Calculated properties

r2SCAN-D4//PBE0-D3(BJ) predicts that the gas-phase reaction Sn(tBu)(NMe2)3 + H2O → Sn(NMe2)3(OH) + isobutane (remark: not checked against measurements; the barrier from the reactants' complex may be much higher) has a one-step activation enthalpy at 298 K relative to the separated reactants of 125.2 kJ mol⁻¹.
r2SCAN-D4//ωB97X-D3(BJ) predicts that the gas-phase silylation reaction TiCl4 + Si2Cl6 → Ti(SiCl3)Cl3 + SiCl4 (remark: not checked against measurements) has a ΔH‡ (298 K, singlet path, vs. separated reactants) of 222.0 kJ mol⁻¹.
r2SCAN-D4//PBE0-D3(BJ) predicts that the gas-phase reaction WF6 + SiH4 → WHF5 + SiH3F (remark: not checked against measurements) has a one-step activation enthalpy at 298 K relative to the separated reactants of 105.0 kJ mol⁻¹.
ωB97M(2)//PBE0-D3(BJ) predicts that the gas-phase reaction Zr(NHiPr)(NMe2)3 → Zr(NH2)(NMe2)3 + propene (remark: not checked against measurements) has a one-step enthalpic barrier at 298 K of 281.9 kJ mol⁻¹.
ωB97M(2)//PBE0-D3(BJ) gives the gas-phase reaction AsH2(NMe2) → AsH3 + MeN=CH2 (remark: not checked against measurements) a one-step enthalpic barrier at 298 K of 341.2 kJ mol⁻¹.
r2SCAN-D4//ωB97X-D3(BJ) gives the gas-phase silylation reaction TiBr4 + SiH4 → Ti(SiH3)Br3 + HBr (remark: not checked against measurements) a ΔH‡ (298 K, singlet path, vs. separated reactants) of 186.2 kJ mol⁻¹.
PW6B95-D3(BJ)//ωB97X-D3(BJ) predicts that the gas-phase abstraction IrH(CO)4 + CH3 → Ir(CO)4 + CH4 (remark: the same calculation in ωB97M-V missed its lab check on activation energies; strong spin-orbit coupling is left out) has a H(TS) − H(separated reactants) at 298 K on the doublet (S = 1/2) surface of -0.4 kJ mol⁻¹.
PBE0-D3(BJ) gives the gas-phase reaction Hf(NHMe)(OMe)3 → HfH(OMe)3 + HN=CH2 (remark: not checked against measurements; the saddle lies below the separated products) a one-step enthalpic barrier at 298 K of 183.6 kJ mol⁻¹ and an activation entropy ΔS‡ at T = 298 K and p = 1 bar for a single step of -28 J/(mol K).
r2SCAN+rVV10//PBE0-D3(BJ) predicts that the gas-phase reaction AlH2(EtCp) → AlH2(CH3) + cyclo[C(CH2)CHCHCHCH] (remark: the same calculation in ωB97M-V missed its lab check on main-group barriers; a bond opens before this saddle, over an unknown barrier) has an enthalpy barrier at 298 K for one step of 179.7 kJ mol⁻¹.
ωB97M(2)//PBE0-D3(BJ) predicts that the gas-phase reaction ZnF2 + H2O → ZnF(OH) + HF (remark: not checked against measurements; the saddle lies below the separated products; the reactants first form a complex; the barrier from the reactants' complex may be much higher) has a one-step activation enthalpy at 298 K relative to the separated reactants of -12.0 kJ mol⁻¹.
ωB97M(2)//ωB97M-V predicts that the gas-phase reaction Y(NEtMe)3 + H2O → Y(NEtMe)2(OH) + HNEtMe (remark: not checked against measurements; the saddle lies below the separated products; the reactants first form a complex; the barrier from the reactants' complex may be much higher) has a one-step activation enthalpy at 298 K relative to the separated reactants of -88.7 kJ mol⁻¹.
ωB97M-V//PBE0-D3(BJ) gives the gas-phase reaction Ti(NEt2)4 + HF → TiF(NEt2)3 + HNEt2 (remark: not checked against measurements; the reactants first form a complex; the barrier from the reactants' complex may be much higher) a one-step activation enthalpy at 298 K relative to the separated reactants of -42.3 kJ mol⁻¹, a one-step Gibbs activation energy at 298 K and 1 bar with respect to the free reactants of 8 kJ mol⁻¹, a one-step Gibbs activation energy at 500 K and 1 bar with respect to the free reactants of 42 kJ mol⁻¹ and a one-step Gibbs activation energy at 700 K and 1 bar with respect to the free reactants of 76 kJ mol⁻¹.
r2SCAN-D4//PBE0-D3(BJ) gives the gas-phase reaction Ru(acac)3 + NH3 → Ru(NH2)(acac)2 + Hacac (acac: acetylacetonato) (remark: not checked against measurements; the saddle lies below the separated products; a lower saddle may have been missed; the barrier from the reactants' complex may be much higher) a one-step activation enthalpy at 298 K relative to the separated reactants of 109.0 kJ mol⁻¹.
PBE0-D3(BJ) gives the gas-phase reaction Ag(NEt2) → Ag(NHEt) + C2H4 (remark: not checked against measurements) a one-step enthalpic barrier at 298 K of 198.2 kJ mol⁻¹ and an activation entropy ΔS‡ at T = 298 K and p = 1 bar for a single step of 3 J/(mol K).
ωB97M-V//PBE0-D3(BJ) predicts that the gas-phase reaction CoCp(chd) + H2 → CoH(chd) + CpH (chd: 1,3-cyclohexadiene) (remark: not checked against measurements; the products need a change of spin; oxidative addition wasn't searched) has a one-step activation enthalpy at 298 K relative to the separated reactants of 209.2 kJ mol⁻¹, a one-step Gibbs activation energy at 298 K and 1 bar with respect to the free reactants of 244 kJ mol⁻¹, a one-step Gibbs activation energy at 500 K and 1 bar with respect to the free reactants of 269 kJ mol⁻¹ and a one-step Gibbs activation energy at 700 K and 1 bar with respect to the free reactants of 295 kJ mol⁻¹.
ωB97M-V//ωB97X-D3(BJ) (ωB97X-V for some structures) predicts that the gas-phase oxidative addition MoCp(CO)(NO) + H2O → MoHCp(OH)(CO)(NO) (remark: this method missed its lab check on activation energies) has a ΔH‡ (298 K, singlet path, vs. separated reactants) of 8.8 kJ mol⁻¹.
PBE0-D3(BJ)//ωB97X-D3(BJ) predicts that HfCl4 + SiCl3 → HfCl3 + SiCl4 (abstraction, gas phase) (remark: the same calculation in ωB97M-V missed its lab check on activation energies; the saddle lies below the separated products; strong spin-orbit coupling is left out) has a H(TS) − H(separated reactants) at 298 K on the doublet (S = 1/2) surface of 21.2 kJ mol⁻¹.
r2SCAN-D4//PBE0-D3(BJ) gives the gas-phase reaction SeH(NEt2) → SeH(NHEt) + C2H4 (remark: not checked against measurements) a one-step enthalpic barrier at 298 K of 245.9 kJ mol⁻¹.
ωB97M-V//PBE0-D3(BJ) gives the gas-phase reaction CH2F2 → CHF + HF (remark: this method missed its lab check on main-group barriers; the saddle lies below the separated products) an enthalpy barrier at 298 K for one step of 324.3 kJ mol⁻¹.
ωB97M-V//ωB97X-D3(BJ) predicts that the gas-phase abstraction Al(CH3)3 + OH → Al(CH2)(CH3)2 + H2O (remark: this method missed its lab check on activation energies; the saddle lies below the separated products) has a H(TS) − H(separated reactants) at 298 K on the doublet (S = 1/2) surface of -102.6 kJ mol⁻¹.
r2SCAN-D4//ωB97X-D3(BJ) predicts that the gas-phase ligand exchange SnCl2 + Si2H6 → SnHCl + SiH3SiH2Cl (remark: not checked against measurements; the saddle lies below the separated products) has a ΔH‡ (298 K, singlet path, vs. separated reactants) of 62.7 kJ mol⁻¹.
CCSD(T)//PBE0-D3(BJ) gives the gas-phase reaction MoO2Br2 + SiH4 → MoO2HBr + SiH3Br (remark: not checked against measurements) a one-step activation enthalpy at 298 K relative to the separated reactants of 108.3 kJ mol⁻¹.
ωB97M(2)//PBE0-D3(BJ) gives the gas-phase reaction Zr(NHtBu)(OMe)3 → Zr(NH2)(OMe)3 + Me2C=CH2 (remark: not checked against measurements) a one-step enthalpic barrier at 298 K of 290.3 kJ mol⁻¹.
PBE0-D3(BJ) gives the gas-phase reaction Al(NiPr2)3 → Al(NHiPr)(NiPr2)2 + propene (remark: not checked against measurements) a one-step enthalpic barrier at 298 K of 262.3 kJ mol⁻¹ and an activation entropy ΔS‡ at T = 298 K and p = 1 bar for a single step of -7 J/(mol K).